Computed values

DD-PBE0 on HSE06 geometries run on monoclinic HfO2 (P21/c), La on Hf's site next to W on Hf's site, charge +2, spin 1/2, about C1 symmetry, nucleus: W with 7 O at 1.83 to 2.23 Å, part of the defect, 4.6 Å from the atom with the most spin finished: net spin on the atom (in its Voronoi cell) = 0.000 electrons
PBEsol on HSE06 geometries run on 4H-silicon carbide (P63mc), interstitial Ag atom, 4H polytype, charge 0, spin 1/2, about Cs symmetry, nucleus: Si with 4 C at 1.87 to 1.90 Å and 1 Si at 2.55 Å, 2.55 Å from the atom with the most spin, mean of 2 alike (remark: this charge is never the stable one) finished: net spin on the atom (in its Voronoi cell) = 0.036 electrons